Computed values

Task: estimate the HSE06 ΔSCF on r²SCAN+rVV10 geometries result for a surface Hf atom (bonded to 4 F and 4 O, and to N of the adsorbate; 2.5 Å below the adsorbate-free surface's top heavy atom) beside intact adsorbed benzotriazole on HfO$_2$($\bar{1}$11) (monoclinic, fluorinated, F coverage 18.3 nm⁻²) (surface concentration Γ = 0.76 nm⁻²) (remark: its lab check passed, but had no case like this; the surface is metastable, as it has a lower form; a bond of the surface opens; less sure for a transition metal in a compound).
Answer: Hf 4f7/2 core-level shift with respect to the substrate line 1.10 eV